Within r2SCAN+SOC, Ta$_{3}$Cu$_{2}$Al$_{3}$ in P3m1, trigonal is found to have a density of states within about 0.2 eV of the Fermi level of 0.379 states/eV per atom.

A (110)-oriented surface of FeCo$_{2}$Pt$_{5}$Ni$_{2}$ in P4/mmm, tetragonal (t$_{film}$ = 5.7 Å) was studied in PBEsol, where its density of states within about 0.2 eV of the Fermi level equals 1.441 states/eV per atom, its spin polarisation near the Fermi level equals -47.17 % and its largest spin moment on one atom equals 3.212 μB.